First-principles data

optB88-vdW//rev-vdW-DF2 run on COOH adsorbed on the Rh(211) surface precovered with 5.6 × 10^14 Cl atoms/cm², 1.07 nm² cell (remark: the same calculation in rev-vdW-DF2 missed its lab check on clean surfaces; the layer rearranges into a higher form than its reference, and a lower one may exist) finished: formation energy referenced to gas-phase H2O, CH4 and H2 = 1.59 eV, weakening of adsorption relative to the clean surface (positive if weaker) = 0.70 eV
HSE06 on r²SCAN geometries run on non-crystalline In–Ga–Zn oxide with [In]:[Ga]:[Zn] = 10:1:1, O atom (bonded to 3 In and 1 Ga; 3.32 Å from the defect) at an O vacancy holding one H (charge -1; as H on metal; the missing O was bonded to 4 In; nearest metals In at 1.7 Å, In at 1.9 Å, In at 2.6 Å, In at 2.6 Å and In at 4.0 Å) (remark: such values missed their lab check; a learned potential made the glass; it may ionize in a larger cell; metals trap two of the electrons, and in HSE06 such forms are almost never as stable as charge +1) finished: ¹⁷O QCC (C_Q) = 1.59 MHz
HSE06 on r²SCAN geometries run on amorphous In-Ga-Zn oxide (In:Ga:Zn = 2:1:1), Ga atom (bonded to 4 O; 3.43 Å from the defect) at an O vacancy holding one H (charge -1; as H on metal; the missing O was bonded to 1 In, 1 Ga and 1 Zn; nearest metals Ga at 1.5 Å, In at 1.9 Å, Zn at 2.4 Å, Ga at 3.4 Å and Ga at 3.6 Å) (remark: such values missed their lab check; a learned potential made the glass; it may ionize in a larger cell; metals trap two of the electrons, and in HSE06 such forms are almost never as stable as charge +1) finished: C_Q(⁷¹Ga) = 19.3 MHz
LAK on r²SCAN geometries run on non-crystalline In–Ga–Zn oxide with [In]:[Ga]:[Zn] = 1:4:1, O atom (bonded to 1 In, 1 Ga and 1 Zn at 1.82 to 2.11 Å), defect-free, quenched sample 5 (remark: such values missed their lab check; a learned potential made the glass) finished: ¹⁷O QCC (C_Q) = 4.97 MHz